PET-MAD-S 1.6 (machine-learned potential) run on monoclinic Cu₃Au₃Li₄Ge₂ (#8), under biaxial strain of +3.6% in the (010) plane, other dimensions fixed finished: E_strain = 20.33 meV/atom, average of the two in-plane principal stresses (tension taken as positive) = 5.146 GPa
EAM (force field) run on tetragonal Ni₂Co₂FeAl₃ (#107), +1.6% [100] uniaxial strain finished: E_strain = 1.366 meV/atom, stress along the uniaxial loading direction (positive for tension) = 2.125 GPa
PET-OMat-S+D3(BJ) (machine-learned potential) run on hexagonal TiGeC₂ (#186), -0.8% isotropic strain within the (0001) plane (remark: without LO-TO splitting) finished: highest-frequency Γ mode without LO–TO splitting = 748 cm^-1
PBE+U run on Tl5CrF9 (Pmc21) finished: lattice parameter a = 7.873 Å, b-axis lattice constant = 11.37 Å, lattice constant c = 6.782 Å